compound, system, functional, remark, ΔE‡ relative to the separated reactants [eV], activation barrier relative to the adsorbed state [eV]
amorphous SiO₂ with 4.1 OH per 100 Å² of surface, "reaction [C6H4N3]* + Ru(EtCp)2 → EtCp* + [C6H4N3]Ru(EtCp) (Ru(EtCp)2 = bis(ethylcyclopentadienyl)ruthenium) at a full inhibitor layer of benzotriazole (bound by benzotriazole + OH* → C6H4N3* + H2O; 2.1 per nm²), 1.45 nm² surface unit cell", optB88-vdW//r2SCAN+rVV10, "not checked against measurements; a higher saddle may lie on the way; from a constrained structure, not a true saddle; one patch of a glass that a learned potential made; the slab has a lower form", 2.99, 4.33